[RPBE//rev-vdW-DF2] atomic nitrogen adsorbed as a layer on Al/Ru-terminated RuAl(110), surface cell area 1.01 nm² (remark: not checked against measurements; the surface itself rearranges; may be far too high, as forms that rebuild the surface were set aside): mean energy of formation per adsorbate from N₂(g) at 14.8 per nm² = 0.47 eV, mean energy of formation per adsorbate from N₂(g) at 15.8 per nm² = 1.01 eV
[HSE06 hybrid DFT] zinc-blende aluminum arsenide, copper dopant on an aluminum site, most stable configuration of each charge state (remark: not checked against measurements): lowest principal value of the elastic dipole tensor for q = -1, EF = E_VBM (positive = expansive) = -4.5 eV, second-largest principal value of the elastic dipole tensor Pij at q = -1 with the Fermi level at the valence band edge (positive sign for expansion) = 0.3 eV, largest principal value of the elastic dipole tensor in charge state -1 with the Fermi level at the VBM (positive for lattice expansion) = 0.3 eV
[PBEsol ΔSCF on r2SCAN+rVV10 geometries] pristine (010) facet of Pnma NiSi (smallest lattice constant b), N atom (in C8H24N4Ta; bonded to 2 C and Ta; one of 2 alike) of reacted Ta(NMe2)5 (split into C8H24N4Ta (on Ni and Si) and C2H6N (on Ni and Si)), surface concentration Γ = 0.44 nm⁻² (remark: its lab check passed, but had no case like this; the thin slab distorts; the surface is metastable, as it has a lower form; other products may be lower; a charge-transfer final state, so the main line may lie higher): N 1s BE (vs. EF, one-point calibration to experiment) = 398.68 eV
[G0W0@ωB97X-D3(BJ)//ωB97X-D3(BJ)] gaseous SeMe(OtBu), name: (tert-butoxo)(methyl)selenium: binding energy of occupied level 1 counted down from the HOMO, degenerate levels counted once = 8.3 eV, binding energy of occupied level 2 counted down from the HOMO, degenerate levels counted once = 9.9 eV, binding energy of occupied level 3 counted down from the HOMO, degenerate levels counted once = 11.1 eV, binding energy of occupied level 4 counted down from the HOMO, degenerate levels counted once = 12.0 eV, binding energy of occupied level 5 counted down from the HOMO, degenerate levels counted once = 12.8 eV, binding energy of occupied level 6 counted down from the HOMO, degenerate levels counted once = 13.2 eV
[r2SCAN+rVV10 on rescaled r2SCAN geometries] Ni2Si in Pnma, Ar trapped at a vacancy of Ni, the lowest of the inequivalent Ni sites (remark: not checked against measurements; the whole cell distorts with the interstitial, so it may depend much on the cell's size; the small cell strains the interstitial, raising its energy; includes the vacancy's move to another kind of site): log₁₀ cv for 50% Ar trapping at 100 °C (cv in vacancies per host atom) = -43.7, log₁₀ cv for 50% Ar trapping at 400 °C (cv in vacancies per host atom) = -24.2, log₁₀ cv for 50% Ar trapping at 800 °C (cv in vacancies per host atom) = -15.2
[PBEsol ΔSCF on r2SCAN+rVV10 geometries] bare (-111) surface of monoclinic ZrO₂, Cl atom (in Cl2P; bonded to P, and to Zr of the surface; one of 2 alike) of reacted PCl3 (split into Cl2P (on O and Zr) and Cl (on Zr)), surface concentration Γ = 0.75 nm⁻² (remark: its lab check passed, but had no case like this; other products may be lower): EB(Cl 2p3/2) (adsorbate-free surface E_vac = 0, calibrated to one experimental line) = 204.67 eV
[r2SCAN meta-GGA] Ni atom inserted into amorphous TiO₂, averaged over the lowest-energy site in each cell (remark: not checked against measurements; a learned potential made the glass): E(2+/3+) - E_VBM = 0.78 eV
[r2SCAN meta-GGA] non-crystalline In–Ga–Zn oxide with [In]:[Ga]:[Zn] = 2:1:3, O atom (of a hydroxyl; neighbours Zn at 2.03 Å (which has 3 O), Zn at 2.10 Å (3 O), Zn at 2.10 Å (4 O); H at 1.010 Å; 1.01 Å from the defect) at interstitial H (charge -1; as a hydroxyl; nearest metals Zn at 2.5 Å, Ga at 2.7 Å, Zn at 2.7 Å, In at 2.9 Å and In at 2.9 Å) (remark: such values missed their lab check; a learned potential made the glass; it may ionize in a larger cell; metals trap two of the electrons, and in HSE06 such forms are almost never as stable as charge +1; includes a lasting rearrangement of the glass): ¹⁷O quadrupolar coupling constant C_Q = -4.60 MHz, EFG asymmetry parameter η = 0.36
[r2SCAN meta-GGA] amorphous In-Ga-Zn oxide (In:Ga:Zn = 2:3:1), O atom (neighbours Ga at 1.89 Å (which has 4 O), Zn at 1.98 Å (4 O), In at 2.13 Å (4 O), Ga at 2.18 Å (5 O); 3.51 Å from the defect) at an O vacancy holding one H (charge 0; as H on metal; the missing O was bonded to 2 In and 2 Ga; nearest metals Ga at 2.0 Å, In at 2.1 Å, Ga at 2.2 Å, In at 2.2 Å and Zn at 3.4 Å) (remark: not checked against measurements; a learned potential made the glass; it may ionize in a larger cell; this form is never the stable one in HSE06): ¹⁷O isotropic hyperfine coupling constant = -83.0 MHz, smallest-magnitude ¹⁷O A-tensor principal component = -74.0 MHz, intermediate-magnitude principal value of the ¹⁷O hyperfine tensor = -74.0 MHz, largest-magnitude ¹⁷O A-tensor principal component = -100 MHz
[PBEsol ΔSCF on r2SCAN geometries] cubic scandium oxide, hydrogen–aluminum defect pair (Hᵢ–Al_Sc), charge +1, on the Sc site with 6 O at 2.12 Å, atom: Sc with 6 O at 2.06 to 2.24 Å and 1 H at 2.18 Å, 2.2 Å from the defect (remark: such values missed their lab check, which had only other elements): scandium 2p core-electron binding energy minus its value at the same site in the defect-free lattice = 0.23 eV, Sc 2p binding energy minus its site-averaged value in the defect-free lattice = 0.20 eV
[r2SCAN+rVV10] (Na, Nb) co-substituted perovskite BaTiO₃ (4 Na on Ba sites and 4 Nb on Ti sites per 8 formula units), a single unstressed quasirandom cell of Cc symmetry, pseudocubic lattice parameters a ≤ b ≤ c (remark: not checked against measurements): lattice parameter a = 3.958 angstrom, b lattice parameter = 3.994 angstrom, unit-cell dimension c = 3.994 angstrom, cell volume per formula unit = 63.14 Å³, mean metal–anion–metal bridging angle between octahedra = 172.0 deg, maximum lattice angle deviation from 90° = 0.4 deg
[r2SCAN+rVV10] fluorinated wurtzite ZnO(10-10), with 11.9 F per nm², ligand transfer F* + SiF2Cl2 → Cl* + SiF3Cl, which hands Cl to a top Zn atom (originally bonded to 4 F and 1 O), 1.34 nm² cell (remark: the surface is metastable, as it has a lower form): net Bader charge on the reacting Zn atom at the saddle point = 1.41 e, net Bader charge on the reacting F atom at the saddle point = -0.87 e, net Bader charge on the reacting Si atom at the saddle point = 3.26 e, net Bader charge on the reacting Cl atom at the saddle point = -0.65 e
[RPBE-D3//r2SCAN+rVV10] N₂O on rutile-phase SnO₂(110) bearing 4.7 singly coordinated OH and 4.7 bridging OH per nm², molecular adsorption, coverage 0.78 nm⁻² (remark: not checked against measurements; depends on the slab's thickness): energy of adsorption, negative when adsorption is favorable = -0.22 eV
[r2SCAN meta-GGA] amorphous Ga-Zn oxide (Ga:Zn = 5:1), O atom (bonded to 3 Ga; 3.14 Å from the defect) at interstitial H (charge -1; as a hydroxyl; nearest metals Ga at 2.3 Å, Ga at 2.6 Å, Ga at 2.7 Å, Zn at 3.0 Å and Ga at 3.2 Å) (remark: not checked against measurements; a learned potential made the glass; metals trap two of the electrons; includes a lasting rearrangement of the glass; without the cell's charged background, about 0.2 eV higher per unit of positive charge; with the core hole its sign may differ): ΔEB(O 1s, initial state) with respect to the pristine-film O average = -0.02 eV, O 1s BE shift (initial state only, same atom, defective minus pristine) = -0.30 eV
[r2SCAN meta-GGA] amorphous ternary oxide containing indium and gallium in a mole ratio of 1 to 2, Ga atom (bonded to 4 O; 3.88 Å from the defect) (the higher in shift of 2 such) at an O vacancy holding two H (charge +2; as one H on metal and a hydroxyl; the missing O was bonded to 3 Ga; nearest metals Ga at 2.0 Å, Ga at 2.1 Å, Ga at 2.3 Å, Ga at 2.8 Å and Ga at 3.1 Å) (remark: not checked against measurements; a learned potential made the glass; without the cell's charged background, about 0.2 eV higher per unit of positive charge; with the core hole its sign may differ): ΔEB(Ga 1s, initial state) with respect to the pristine-film Ga average = 0.33 eV, Ga 1s BE shift (initial state only, same atom, defective minus pristine) = 0.02 eV
[RPBE] Nb_1 on Mg(0001) (remark: the same calculation in r2SCAN+rVV10 missed its lab check on barriers): ΔE_hop, easy direction = 0.044 eV
[optB86b-vdW on r2SCAN geometries] Ta in Im-3m, Be migration by the vacancy mechanism, on Ta's site, paired with a vacancy of Ta (remark: the same calculation in r2SCAN missed its lab check on differences between solutes): Q with thermal equilibrium vacancies = 3.61 eV, diffusion activation energy at constant vacancy concentration = 0.43 eV
[optB88-vdW on rev-vdW-DF2 geometries] (111) face of bare nickel, ordered monolayer of the phosphonic acid C11H26NO3P (R-PO(OH)2 → RPO3H* + ½ H2, R = 11-aminoundecyl), surface density 3.21 molecules per nm², 1 in each cell (remark: this kind of calculation missed its lab check; such changes were mostly too negative; noisy by about 0.05 eV): coating-induced work function change = -1.46 eV
[PBEsol on HSE06 geometries] HfO₂/SiO₂ on Si₀.₇₅Ge₀.₂₅(001) pseudomorphically strained to Si, C on Si's site with added H (charge -1; 3.0 Å into the Si0.75Ge0.25 from the Si0.75Ge0.25/SiO2 interface at the channel's upper face; nearest its centre are C at 0.6 Å, H at 0.6 Å and Si at 2.1 Å) in a stack (remark: atoms' shifts narrowly missed their lab check; one small model of the interface; the alloy is an ordered stand-in): defect-induced Si 2p XPS binding energy shift in the initial-state approximation, averaged over 3 atoms located 2.1 Å from the center of the defect = 0.05 eV, initial-state Si 2p binding energy shift due to the defect, for a single atom 2.6 Å from the defect centre = -1.37 eV, initial-state Ge 2p binding energy shift due to the defect, for a single atom 3.6 Å from the defect centre = -0.29 eV, initial-state Si 2p binding energy shift due to the defect, for a single atom 3.6 Å from the defect centre = -0.22 eV, initial-state Ge 2p binding energy shift due to the defect, for a single atom 3.7 Å from the defect centre = -0.30 eV, initial-state Si 2p binding energy shift due to the defect, for a single atom 3.7 Å from the defect centre = -0.18 eV
[r2SCAN meta-GGA] Mo₂C (dimolybdenum carbide) in #60, silicon dopant on a carbon site (remark: not checked against measurements): Si impurity formation energy, referenced to bulk Si and diamond = 3.18 eV
[r2SCAN ΔSCF on r2SCAN+rVV10 geometries] (101) surface of α-cristobalite SiO₂ with a single-silanol density of 4.9 nm⁻², O atom (in CH3AlClO3; bonded to H and O; accepting an H bond from O, donating an H bond to O) of the adsorbed product of the step O-AlMeCl* + O3 → O-AlCl(CH2-OOOH)* (earlier: AlMe2Cl monomer binds at O-H and loses Me as CH4), surface concentration Γ = 0.61 nm⁻² (remark: its lab check passed, but had no case like this; the product may have lower forms): O 1s initial-state shift vs. the substrate line = 2.14 eV
[HISS] wurtzite gallium nitride in #186, vacancy–manganese defect pair (V_N–Mn_Ga), spin magnetic moments of 5 and 4 μB in charge states 0 and -1, respectively (remark: such values missed their lab check): emission bandwidth at 0 K for hole capture by a center of charge -1 = 0.41 eV
[r2SCAN+rVV10] acetic acid on the clean GaSb(110) surface, molecular adsorption, coverage 0.63 nm⁻² (remark: this method missed its lab check): energy of adsorption, negative when adsorption is favorable = -0.98 eV
[HSE06 hybrid DFT] cubic SrTiO3 in Pm-3m, Er on Sr's site (remark: a further charge may be stable; this method missed its lab check): maximum stable charge state = 1 e, lowest stable charge state q = 0.00 e